We ran HSE06 on r2SCAN+rVV10 geometries on hexagonal 2H-MoTe2 (P63/mmc) with Te sites 2.08% occupied by Sb (5.4×10²⁰ dopants/cm³) (bulk layered crystal, periodic array of neutral dopants, at the undoped r2SCAN+rVV10 lattice, no spin-orbit coupling) (remark: not checked against measurements) and found that its undoped-host energy of the K conduction-band valley measured from the conduction band minimum is 0.176 eV, its doped-minus-undoped energy of the conduction valley at K relative to the conduction band edge is 0.001 eV, its K valley depth below the valence band maximum (undoped host) is 0.052 eV and its shift on doping of the K hole-valley depth below the valence band maximum is 0.053 eV. We ran optB88-vdW on rev-vdW-DF2 geometries on an ordered monolayer of the carboxylic acid C13H10O2 (R-COOH → RCOO* + ½ H2, R = biphenyl-4-yl) on pristine Ta(110) (4.35 molecules per nm², 2 per cell) (remark: not checked against measurements; a carboxylate has bent over, and binds through its carbon too) and found that its energy change per molecule on reaction of the gas with the uncoated surface (negative if energy is released) is -4.21 eV. We ran optB88-vdW on rev-vdW-DF2 geometries on an ordered monolayer of the phosphonic acid C11H26NO3P (R-PO(OH)2 → RPO3H* + ½ H2, R = 11-aminoundecyl) on pristine Rh(111) (3.22 molecules per nm², 1 per cell) (remark: this kind of calculation missed its lab check; such changes were mostly too negative; noisy by about 0.05 eV) and found that its coating-induced work function change is -1.94 eV. When the third intermediate in the aqueous cleavage of the Si-Si bond of SiH(OH)2-SiH3 (a cluster model of silicon) by water (helped by NH3) (3 further explicit waters, etchant at 1 mol/L, associative path; at this point: with the bond broken and a new group on the center) is calculated with ωB97M-V/SMD//B3LYP-D4, the IAO-derived charge of the silicon center is 1.67 e and the IAO charge on the leaving Si is -0.25 e. We ran G0W0@ωB97X-D3(BJ)//ωB97X-D3(BJ) on gaseous SbCl3(NMe3) (name: trichloro(trimethylamine)antimony) (remark: not checked against measurements) and found that its binding energy of occupied level 2 counted down from the HOMO, degenerate levels counted once is 10.7 eV, its binding energy of occupied level 3 counted down from the HOMO, degenerate levels counted once is 10.8 eV, its binding energy of occupied level 4 counted down from the HOMO, degenerate levels counted once is 11.3 eV, its binding energy of occupied level 5 counted down from the HOMO, degenerate levels counted once is 11.7 eV, its binding energy of occupied level 6 counted down from the HOMO, degenerate levels counted once is 12.6 eV and its binding energy of occupied level 7 counted down from the HOMO, degenerate levels counted once is 13.1 eV. We ran r2SCAN on the W–vacancy complex (WHf–VO) in m-HfO2 (on the O site with 3 Hf neighbours at a mean 2.08 Å, net spin 2 μB at charge 0 and 3 μB at charge -1, in a metastable form at charge 0) (remark: such values missed their lab check) and found that its E_rel (q = 0, from the q = -1 geometry) is 0.96 eV, its SHR in charge state 0, from the geometry of charge state -1 is 23, its effective phonon energy ħΩ in charge state 0, along the 0/-1 configuration coordinate is 35 meV, its E_rel (q = -1, from the q = 0 geometry) is 0.91 eV, its SHR in charge state -1, from the geometry of charge state 0 is 21 and its effective phonon energy ħΩ in charge state -1, along the 0/-1 configuration coordinate is 35 meV. When the Cl–F complex (Cl_O–F_i) in baddeleyite (ZrO2) (in its lowest form at each charge) is calculated with HSE06 (remark: not checked against measurements), the relaxation volume ΔV_rel of the 0 charge state is 7.5 Å^3, the dE_f/dε for biaxial strain in the (001) plane, tension positive, q = 0 is -146 meV/% and the formation energy change per unit tensile strain under [100] uniaxial stress, defect charge 0 is 3 meV/%. When a surface Si atom (bonded to Cl and 2 Si, and to O of the adsorbate; 1.8 Å below the adsorbate-free surface's top heavy atom) beside reacted H2O2 (split into H2O (with no bond to the surface) and O (on Si)) on Cl-terminated Si(111) (one Cl per top-layer Si atom) (coverage 0.87 per nm²) is calculated with r2SCAN ΔSCF on r2SCAN+rVV10 geometries (remark: other products may be lower), the BE(Si 2p3/2) relative to E_vac of the surface prior to adsorption (single-line experimental calibration) is 106.48 eV, the XPS chemical shift of Si 2p3/2 from the substrate component is 1.41 eV, the initial-state contribution to the substrate-referenced silicon 2p3/2 binding-energy shift is 0.78 eV and the final-state component of the Si 2p3/2 CLS (referenced to the substrate line) is 0.63 eV. When a surface Si atom (bonded to 4 O, and to N of the adsorbate; 1.2 Å below the adsorbate-free surface's top heavy atom) beside intact adsorbed Hf(NEt2)4 on amorphous SiO2 surface at a coverage of 4.1 F atoms per nm² (coverage 0.69 per nm²) is calculated with r2SCAN on r2SCAN+rVV10 geometries (remark: one small patch, and a learned potential made the glass; the surface is metastable, as it has a lower form), the Bader atomic charge q(Si) in the electronic ground state is 3.20 e and the Bader charge on core-ionised Si, counting the hole's positive charge is 3.24 e. We ran PBEsol on HSE06 geometries on the C–O complex (CN–ON) in sinoite (Si2N2O) (charge +1, spin 1/2, about C1 symmetry, nucleus: Si with 1 O at 1.62 Å, 2 N at 1.71 to 1.73 Å and 1 C at 1.82 Å, 1.82 Å from the atom with the most spin) and found that its Voronoi atomic spin population ρ is 0.014 electrons. We ran PBEsol on HSE06 geometries on Ru on Ti's site in tetragonal SrTiO3 (I4/mcm) (charge 0, spin 1, about C1 symmetry) (remark: some of the distortion may be the host's own) and found that its integrated spin density summed over all O sites is 0.69 electrons, its integrated spin density summed over all Ru sites is 1.24 electrons, its integrated spin density summed over all Sr sites is 0.02 electrons and its integrated spin density summed over all Ti sites is 0.04 electrons. We ran r2SCAN on an O atom (bonded to 4 In at 2.12 to 2.26 Å) in amorphous In-Ga-O with In:Ga = 3:1 (defect-free, quenched sample 8) (remark: such values missed their lab check; a learned potential made the glass) and found that its C_Q (e²qQ/h) of ¹⁷O is 2.26 MHz and its quadrupolar asymmetry parameter ηQ is 0.70. When the F–vacancy complex (FO–VO) in quartz-type GeO2 (charge 0, spin 1/2, about C1 symmetry, nucleus: Ge with 3 O at 1.78 to 1.79 Å, with the most spin) is calculated with HSE06 (remark: this charge is never the stable one; the isotropic part lacks core polarization), the isotropic ⁷³Ge hyperfine constant is -540 MHz and the uniaxial part (A∥ − A_iso)/2 of the Ge-73 hyperfine tensor is -11.9 MHz. We ran G0W0@ωB97X-D3(BJ)//ωB97X-D3(BJ) on gaseous Rh(SiH3)(CO)2 (name: dicarbonyl(silyl)rhodium) (remark: not checked against measurements) and found that its binding energy of occupied level 7 counted down from the HOMO, degenerate levels counted once is 12.2 eV, its binding energy of occupied level 8 counted down from the HOMO, degenerate levels counted once is 14.8 eV, its binding energy of occupied level 9 counted down from the HOMO, degenerate levels counted once is 16.4 eV, its binding energy of occupied level 10 counted down from the HOMO, degenerate levels counted once is 16.7 eV, its binding energy of occupied level 11 counted down from the HOMO, degenerate levels counted once is 17.7 eV and its binding energy of occupied level 12 counted down from the HOMO, degenerate levels counted once is 19.3 eV. When nitrogen vacancy (V_N) in the vicinity of the Al2SiO5/GaN(0001) interface (6.2 Å into the GaN from interface 2, the N face, (000-1), of GaN against Al2SiO5, at a site bonded to 4 Ga) is calculated with HSE06 (remark: one site in one model), the total spin magnetization in charge state +2 is 1 μ_B, the shortest Ga-Ga distance across the vacancy in charge state +2 is 3.49 angstrom and the peak single-atom spin from Hirshfeld population analysis, on Ga, in the +2 charge state is 0.16 μ_B. We ran r2SCAN on tetragonal MgF2 (P4_2/mnm) (rutile-type structure, in tension along [100], other stresses relaxed) and found that its true tensile stress σ at ε = 1% is 0.81 GPa, its true tensile stress σ at ε = 2.5% is 2.04 GPa, its true tensile stress σ at ε = 5% is 4.22 GPa, its true tensile stress σ at ε = 7.5% is 6.44 GPa, its true tensile stress σ at ε = 10% is 8.64 GPa and its true tensile stress σ at ε = 12.5% is 10.7 GPa. We ran HSE06 on r2SCAN geometries on an O atom (bonded to 2 In, 1 Ga and 1 Zn at 1.86 to 2.23 Å) in amorphous oxide with a metal composition of In:Ga:Zn = 3:2:1 (defect-free, quenched sample 4) (remark: such values missed their lab check; a learned potential made the glass) and found that its C_Q (e²qQ/h) of ¹⁷O is -2.12 MHz. When the breaking of the Zr-O bond in a cluster model of ZrO2, ZrF3-OZr(OH)3, by HF with H3O⁺ participation in the aqueous phase (3 further explicit waters, etchant at 1 mol/L, its parts already together, a path on which the metal first binds the new group) is calculated with ωB97M-V/SMD//B3LYP-D4 (remark: this method missed its lab check; includes the metal's uptake of water; the metal may hold too few waters; forms with a further bridge, which can be much lower, were left out), the electronic energy of TS1 (Zr–F bond formation and H transfer) relative to the separated reactants is -187.3 kJ mol⁻¹, the electronic energy change from separated reactants to the intermediate in which the metal has gained a ligand other than water and the bond is still intact is -262.1 kJ mol⁻¹ and the electronic energy of the zirconium–oxygen bond cleavage transition state (TS2) referenced to the infinitely separated reactants is -219.7 kJ mol⁻¹. We ran PBEsol on a Fe interstitial (Fe_i) in C-type Y2O3 (in the lowest form on its migration path) (remark: not checked against measurements) and found that its V_rel (q = +3, EF = VBM) is 15.3 Å^3 and its relaxation volume for q = +3, EF at the CBM is 27.6 Å^3. When an O atom (bonded to C; one of 2 alike) of intact adsorbed dicobalt hexacarbonyl tert-butylacetylene on pristine Mo(110) (coverage 0.65 per nm²) is calculated with r2SCAN ΔSCF on r2SCAN+rVV10 geometries (remark: not checked against measurements; partly dissociated, with a bond stretched by over 18%; a charge-transfer final state, so the main line may lie higher), the ΔEB(O 1s) + Φ(adsorbate-free surface), relative to gaseous Co2(CO)6(HC≡CtBu), O bonded to C is -2.25 eV and the final-state (screening) part of the O 1s shift (relative to O bonded to C in gaseous CCTBA, after adding the adsorbate-free surface's work function) is -2.04 eV. When an O atom (bonded to 1 In and 3 Zn; 3.02 Å from the defect) at an O vacancy (charge 0; the missing O was bonded to 1 In and 2 Zn; nearest metals Zn at 1.4 Å, Zn at 1.7 Å, In at 1.9 Å, Zn at 3.4 Å and Zn at 3.5 Å) in amorphous In-Zn-O with In:Zn = 1:1 is calculated with HSE06 on r2SCAN geometries (remark: such values missed their lab check; a learned potential made the glass), the C_Q (e²qQ/h) of ¹⁷O is -2.23 MHz. When zinc-blende-type AlN alloyed with Li and P at cation fractions of 16.7% and 16.7%, respectively (stress-free, one quasi-random Al32Li8P8N48 cell) is calculated with r2SCAN (remark: not checked against measurements), the lattice constant a is 4.334 angstrom. When GaAlAs2 (P-4m2) with Cd on 3.12% of the Ga sites (3.4×10²⁰ cm⁻³) (ordered alloy, periodic array of neutral dopants, at the undoped r2SCAN lattice, no spin-orbit coupling) is calculated with LAK on r2SCAN geometries (remark: not checked against measurements), the energy of the Γ valley above the CBM (undoped) is 0.144 eV, the shift of the Γ-point conduction band valley relative to EC after doping is 0.000 eV, the Ec(0.94 of Γ→M) − E_CBM in the undoped host is 0.248 eV and the Δ(E_valley − E_CBM) on doping for the conduction valley at fraction 0.94 from Γ toward M is -0.010 eV. When B on C's site next to O on C's site in 4H-SiC (P63mc) (4H polytype, charge 0, Cs symmetry, atom: the defect's O, with 3 Si as neighbours) is calculated with r2SCAN, the highest local vibrational mode (LVM) frequency with only this atom allowed to move is 526 1/cm, the ν̃_E (intermediate-stiffness axis, all other atoms fixed) is 471 1/cm and the Einstein-oscillator wavenumber ν̃_E for one atom vibrating along its axis of smallest force constant in an otherwise rigid lattice is 336 1/cm.